Compound  Symmetry  Case  Method  Remark  Result
orthorhombic Si₂N₂O (disilicon dinitride oxide)  Cmc2₁  substitutional bismuth on the silicon site (Bi_Si), net spin 1 μB at charge 0 and 0 μB at charge -1  HSE  such values missed their lab check  reorganization energy in charge state 0, from the optimized geometry of charge state -1 1.07 eV; Huang–Rhys factor on the q = 0 potential energy surface, starting from the q = -1 structure 53; accepting-mode phonon energy ħΩ for charge state 0, along the 0/-1 configuration coordinate 16 meV; reorganization energy in charge state -1, from the optimized geometry of charge state 0 1.13 eV; Huang–Rhys factor on the q = -1 potential energy surface, starting from the q = 0 structure 42; accepting-mode phonon energy ħΩ for charge state -1, along the 0/-1 configuration coordinate 22 meV
monoclinic hafnia  -  defect pair of substitutional silicon on the hafnium site and an oxygen vacancy (Si_Hf–V_O), on the O site with 3 Hf neighbours at a mean 2.08 Å, net spin 0 μB at charge +2 and 1 μB at charge +1  DD-r²SCAN  one charge is never the lowest (negative U); such values missed their lab check  reorganization energy in charge state +2, from the optimized geometry of charge state +1 1.50 eV; Huang–Rhys factor on the q = +2 potential energy surface, starting from the q = +1 structure 61; accepting-mode phonon energy ħΩ for charge state +2, along the +2/+1 configuration coordinate 21 meV; reorganization energy in charge state +1, from the optimized geometry of charge state +2 1.36 eV; Huang–Rhys factor on the q = +1 potential energy surface, starting from the q = +2 structure 54; accepting-mode phonon energy ħΩ for charge state +1, along the +2/+1 configuration coordinate 21 meV
rutile tin dioxide  -  substitutional phosphorus on the oxygen site (P_O), net spin 1 μB at charge +4 and 0 μB at charge +3  HISS  it has rearranged away from the named sites; one charge is never the lowest (negative U); the same atoms are lower as another defect; an unsure charge correction; from an extrapolated curve; such values missed their lab check  reorganization energy in charge state +3, from the optimized geometry of charge state +4 0.68 eV; Huang–Rhys factor on the q = +3 potential energy surface, starting from the q = +4 structure 16
diamond cubic Si  Fd-3m  Al on Si's site next to interstitial C, net spin 1 μB at charge 0 and 0 μB at charge -1, in a metastable form at charge -1  r²SCAN  such values missed their lab check  reorganization energy in charge state 0, from the optimized geometry of charge state -1 0.07 eV; Huang–Rhys factor on the q = 0 potential energy surface, starting from the q = -1 structure 2.4; accepting-mode phonon energy ħΩ for charge state 0, along the 0/-1 configuration coordinate 31 meV; reorganization energy in charge state -1, from the optimized geometry of charge state 0 0.07 eV; Huang–Rhys factor on the q = -1 potential energy surface, starting from the q = 0 structure 2.3; accepting-mode phonon energy ħΩ for charge state -1, along the 0/-1 configuration coordinate 31 meV
α-Al2O3  R-3c  Li on Al's site, net spin 0 μB at charge 0 and 1 μB at charge -1  HSE  such values missed their lab check  reorganization energy in charge state -1, from the optimized geometry of charge state 0 5.33 eV
α-quartz silica  -  defect pair of substitutional sulfur on the oxygen site and the hydrogen interstitial (S_O–Hᵢ), net spin 0 μB at charge +1 and 1 μB at charge 0, in a metastable form at charge 0  HISS  a lower electronic state was found; one charge is never the lowest (negative U); such values missed their lab check  reorganization energy in charge state +1, from the optimized geometry of charge state 0 4.89 eV; reorganization energy in charge state 0, from the optimized geometry of charge state +1 2.23 eV
wurtzite gallium nitride  P6₃mc  defect pair of substitutional oxygen on the nitrogen site and a nitrogen vacancy (O_N–V_N), net spin 0 μB at charge +2 and 1 μB at charge +1, in a metastable form at charge +2  HSE  the pair isn't bound at some charges; such values missed their lab check  reorganization energy in charge state +2, from the optimized geometry of charge state +1 0.78 eV; Huang–Rhys factor on the q = +2 potential energy surface, starting from the q = +1 structure 26; accepting-mode phonon energy ħΩ for charge state +2, along the +2/+1 configuration coordinate 26 meV; reorganization energy in charge state +1, from the optimized geometry of charge state +2 0.70 eV; Huang–Rhys factor on the q = +1 potential energy surface, starting from the q = +2 structure 23; accepting-mode phonon energy ħΩ for charge state +1, along the +2/+1 configuration coordinate 26 meV
cubic MgO (magnesium oxide)  Fm3̄m  substitutional rhodium on the magnesium site (Rh_Mg), net spin 1 μB at charge 0 and 2 μB at charge -1  DD-r²SCAN  such values missed their lab check  reorganization energy in charge state 0, from the optimized geometry of charge state -1 1.61 eV; Huang–Rhys factor on the q = 0 potential energy surface, starting from the q = -1 structure 23; accepting-mode phonon energy ħΩ for charge state 0, along the 0/-1 configuration coordinate 65 meV; reorganization energy in charge state -1, from the optimized geometry of charge state 0 1.75 eV; Huang–Rhys factor on the q = -1 potential energy surface, starting from the q = 0 structure 25; accepting-mode phonon energy ħΩ for charge state -1, along the 0/-1 configuration coordinate 65 meV
cubic C (carbon)  Fd3̄m  defect pair of a substitutional germanium impurity and the hydrogen interstitial (Ge_C–Hᵢ), net spin 1 μB at charge 0 and 0 μB at charge -1, in a metastable form at charge 0  HSE  the pair isn't bound at some charges; such values missed their lab check  reorganization energy in charge state 0, from the optimized geometry of charge state -1 0.14 eV; Huang–Rhys factor on the q = 0 potential energy surface, starting from the q = -1 structure 1.9; accepting-mode phonon energy ħΩ for charge state 0, along the 0/-1 configuration coordinate 76 meV; reorganization energy in charge state -1, from the optimized geometry of charge state 0 0.16 eV; Huang–Rhys factor on the q = -1 potential energy surface, starting from the q = 0 structure 2.0; accepting-mode phonon energy ħΩ for charge state -1, along the 0/-1 configuration coordinate 79 meV
anatase titanium dioxide  I4₁/amd  substitutional magnesium on the titanium site (Mg_Ti), net spin 1 μB at charge -1 and 0 μB at charge -2  HISS  one charge is never the lowest (negative U); such values missed their lab check  reorganization energy in charge state -1, from the optimized geometry of charge state -2 1.63 eV; Huang–Rhys factor on the q = -1 potential energy surface, starting from the q = -2 structure 37; accepting-mode phonon energy ħΩ for charge state -1, along the -1/-2 configuration coordinate 40 meV; reorganization energy in charge state -2, from the optimized geometry of charge state -1 1.77 eV; Huang–Rhys factor on the q = -2 potential energy surface, starting from the q = -1 structure 36; accepting-mode phonon energy ħΩ for charge state -2, along the -1/-2 configuration coordinate 45 meV
monoclinic zirconium dioxide  -  nitrogen interstitial (Nᵢ), net spin 1 μB at charge +2 and 0 μB at charge +1  r²SCAN  from an extrapolated curve; such values missed their lab check  reorganization energy in charge state +2, from the optimized geometry of charge state +1 1.61 eV; Huang–Rhys factor on the q = +2 potential energy surface, starting from the q = +1 structure 43
2H-aluminum nitride  -  defect pair of substitutional hafnium on the aluminum site and a nitrogen vacancy (Hf_Al–V_N), net spin 1 μB at charge +3 and 0 μB at charge +2  HISS  the pair isn't bound at some charges; such values missed their lab check  reorganization energy in charge state +3, from the optimized geometry of charge state +2 1.12 eV; Huang–Rhys factor on the q = +3 potential energy surface, starting from the q = +2 structure 31; accepting-mode phonon energy ħΩ for charge state +3, along the +3/+2 configuration coordinate 31 meV; reorganization energy in charge state +2, from the optimized geometry of charge state +3 1.12 eV; Huang–Rhys factor on the q = +2 potential energy surface, starting from the q = +3 structure 29; accepting-mode phonon energy ħΩ for charge state +2, along the +3/+2 configuration coordinate 34 meV
zinc-blende InP  F-43m  interstitial In, net spin 0 μB at charge +3 and 1 μB at charge +2  HISS  such values missed their lab check  reorganization energy in charge state +3, from the optimized geometry of charge state +2 0.21 eV; Huang–Rhys factor on the q = +3 potential energy surface, starting from the q = +2 structure 7.6; accepting-mode phonon energy ħΩ for charge state +3, along the +3/+2 configuration coordinate 27 meV; reorganization energy in charge state +2, from the optimized geometry of charge state +3 0.19 eV; Huang–Rhys factor on the q = +2 potential energy surface, starting from the q = +3 structure 6.9; accepting-mode phonon energy ħΩ for charge state +2, along the +3/+2 configuration coordinate 26 meV
zinc-blende Si₀.₅Ge₀.₅  -  defect pair of substitutional phosphorus on the silicon site and a silicon vacancy (P_Si–V_Si), an ordered alloy, net spin 2 μB at charge -1 and 1 μB at charge -2  DD-r²SCAN  the same atoms are lower as another defect; the spin is unsure; such values missed their lab check  reorganization energy in charge state -1, from the optimized geometry of charge state -2 0.18 eV; Huang–Rhys factor on the q = -1 potential energy surface, starting from the q = -2 structure 15; accepting-mode phonon energy ħΩ for charge state -1, along the -1/-2 configuration coordinate 12 meV; reorganization energy in charge state -2, from the optimized geometry of charge state -1 0.16 eV; Huang–Rhys factor on the q = -2 potential energy surface, starting from the q = -1 structure 14; accepting-mode phonon energy ħΩ for charge state -2, along the -1/-2 configuration coordinate 12 meV
hexagonal lanthana  P3̄m1  substitutional germanium on the lanthanum site (Ge_La), net spin 1 μB at charge -2 and 0 μB at charge -3  HISS  one charge is never the lowest (negative U); it has rearranged away from the named sites; such values missed their lab check  reorganization energy in charge state -2, from the optimized geometry of charge state -3 0.95 eV; Huang–Rhys factor on the q = -2 potential energy surface, starting from the q = -3 structure 37; accepting-mode phonon energy ħΩ for charge state -2, along the -2/-3 configuration coordinate 20 meV; reorganization energy in charge state -3, from the optimized geometry of charge state -2 1.00 eV; Huang–Rhys factor on the q = -3 potential energy surface, starting from the q = -2 structure 36; accepting-mode phonon energy ħΩ for charge state -3, along the -2/-3 configuration coordinate 22 meV
ordered Hf₀.₅Zr₀.₅O₂  Pc  substitutional yttrium on the zirconium site (Y_Zr), net spin 2 μB at charge +1 and 1 μB at charge 0  HISS  the same atoms are lower as another defect; such values missed their lab check  reorganization energy in charge state +1, from the optimized geometry of charge state 0 1.29 eV; Huang–Rhys factor on the q = +1 potential energy surface, starting from the q = 0 structure 36; accepting-mode phonon energy ħΩ for charge state +1, along the +1/0 configuration coordinate 31 meV; reorganization energy in charge state 0, from the optimized geometry of charge state +1 1.39 eV; Huang–Rhys factor on the q = 0 potential energy surface, starting from the q = +1 structure 37; accepting-mode phonon energy ħΩ for charge state 0, along the +1/0 configuration coordinate 33 meV